third transition state in the aqueous cleavage of the Ga-O bond of Ga(OH)2(H2O)-OZn(OH)(H2O)2 (a cluster model of an oxide of In, Ga, Zn or Sn, such as IGZO or ITO) by oxalic acid, 3 further explicit waters, etchant at 1 mol/L, a path on which the metal first binds the new group; at this point: H transfer by ωB97M-V/SMD//B3LYP-D4 => Ga-O Wiberg bond order (bond to the leaving group) 0.34, intrinsic atomic orbital charge on the central Ga 1.34 e, intrinsic atomic orbital charge on the leaving O -0.79 e
the intermediate in the aqueous cleavage of the Ga-O bond of Ga(OH)F(H2O)-OGa(OH)2(H2O) (a cluster model of Ga2O3) by HCl, 3 further explicit waters, etchant at 1 mol/L, its parts already together, a path on which the metal first binds the new group; at this point: with the bond whole and a new group other than water on the metal by ωB97M-V/SMD//B3LYP-D4 => Ga-O Wiberg bond order (bond to the leaving group) 0.51, intrinsic atomic orbital charge on the central Ga 1.27 e, intrinsic atomic orbital charge on the leaving O -0.84 e, Ga-Cl Wiberg bond order (new bond) 0.86
first intermediate in the aqueous cleavage of the Ga-O bond of Ga(OH)2(H2O)-OGa(OH)2(H2O) (a cluster model of Ga2O3) by HO2⁻ (keeping its O-O bond), 3 further explicit waters, etchant at 1 mol/L, a path on which the metal first binds the new group; at this point: with the bond whole and a new group other than water on the metal by ωB97M-V/SMD//B3LYP-D4 => Ga-O Wiberg bond order (bond to the leaving group) 0.73, intrinsic atomic orbital charge on the central Ga 1.34 e, intrinsic atomic orbital charge on the leaving O -0.99 e
first transition state in the aqueous cleavage of the Ga-O bond of Ga(OH)2(H2O)-OIn(OH)2(H2O) (a cluster model of an oxide of In, Ga, Zn or Sn, such as IGZO or ITO) by HF2⁻, 3 further explicit waters, etchant at 1 mol/L, a path on which the metal first binds the new group; at this point: Ga-F forms by ωB97M-V/SMD//B3LYP-D4 => Ga-O Wiberg bond order (bond to the leaving group) 0.51, intrinsic atomic orbital charge on the central Ga 1.32 e, intrinsic atomic orbital charge on the leaving O -0.87 e, Ga-F Wiberg bond order (forming bond) 0.18
first transition state in the aqueous cleavage of the Ga-O bond of [Ga(OH)3-OSi(OH)3]⁻ (a cluster model of a silicate of Ga) by HCl, 3 further explicit waters, etchant at 1 mol/L, its parts already together, a path on which the metal first binds the new group; at this point: Ga-Cl forms by ωB97M-V/SMD//B3LYP-D4 (remark: the vibrations don't confirm a saddle) => Ga-O Wiberg bond order (bond to the leaving group) 0.61, intrinsic atomic orbital charge on the central Ga 1.35 e, intrinsic atomic orbital charge on the leaving O -1.03 e, Ga-Cl Wiberg bond order (forming bond) 0.08
first transition state in the aqueous cleavage of the Ga-O bond of Ga(OH)2(H2O)-OSn(OH)3 (a cluster model of an oxide of In, Ga, Zn or Sn, such as IGZO or ITO) by HF with H3O⁺, 3 further explicit waters, etchant at 1 mol/L, its parts already together, a path on which the metal first binds the new group; at this point: Ga-F forms and H transfer by ωB97M-V/SMD//B3LYP-D4 => Ga-O Wiberg bond order (bond to the leaving group) 0.52, intrinsic atomic orbital charge on the central Ga 1.42 e, intrinsic atomic orbital charge on the leaving O -0.82 e, Ga-F Wiberg bond order (forming bond) 0.11
first TS in the Ga-O bond-breaking reaction of H$_{2}$PO$_{4}$⁻(aq) with the Ga$_{2}$O$_{3}$ model cluster Ga(OH)$_{2}$(H$_{2}$O)-OGa(OH)$_{2}$(H$_{2}$O), 3 further explicit waters, etchant at 1 mol/L, a path on which the metal first binds the new group; at this point: Ga-O forms by ωB97M-V/SMD//B3LYP-D4 => Ga-O Wiberg bond order (bond to the leaving group) 0.51, intrinsic atomic orbital charge on the central Ga 1.37 e, intrinsic atomic orbital charge on the leaving O -0.82 e, Ga-O Wiberg bond order (forming bond) 0.13
TS1 structure for attack of HBr on Ga(OH)$_{2}$(H$_{2}$O)-OGa(OH)$_{2}$(H$_{2}$O) (a molecular model of Ga$_{2}$O$_{3}$) leading to Ga–O cleavage in water, 3 further explicit waters, etchant at 1 mol/L, its parts already together, a path on which the metal first binds the new group; at this point: Ga-Br forms by ωB97M-V/SMD//B3LYP-D4 => Ga-O Wiberg bond order (bond to the leaving group) 0.47, intrinsic atomic orbital charge on the central Ga 1.31 e, intrinsic atomic orbital charge on the leaving O -0.82 e, Ga-Br Wiberg bond order (forming bond) 0.23